With HISS+SOC, we obtain for RuPtAgAl3 (Amm2) (at the lattice parameters of RuPtCuAl3) a near-Fermi-level density of states (DOS, window half-width ≈ 0.2 eV) of 0.319 states/eV per atom. With OFR2, we obtain for RhNi2Co3 (P4/mmm) (remark: doubtful: it includes the strain energy of another functional's geometry) a heat of formation of 0.06 eV atom⁻¹.